Q: What does r2SCAN on HSE06 geometries give for the oxygen–silicon complex (O_i–Si_C) in 4H-SiC (space group P6_3mc, no. 186) (4H polytype, charge +1, spin 1/2, on the quasi-cubic site of C, about C1 symmetry, nucleus: Si with 4 C at 1.87 to 1.89 Å, 4.63 Å from the atom with the most spin) (remark: this charge is never the stable one)?
A: The ∫(ρ↑ − ρ↓) dV over the atom's Voronoi cell is 0.044 electrons.

Q: What does optB88-vdW//rev-vdW-DF2 give for the reaction SiH3CH3* → CH3* + SiH3* on Si-terminated MnP-type RhSi(011) (axes b < a < c) precovered with 20.2 Rh per nm² (lateral cell area: 1.58 nm²) (remark: the same calculation in rev-vdW-DF2 missed its lab check on clean surfaces' barriers; the path may rise further; only an estimate, as no saddle converged; further bonds break past the saddle)?
A: The reverse activation barrier from the separately adsorbed products is 1.44 eV and the E_TS relative to the gas-phase reactant is -1.10 eV.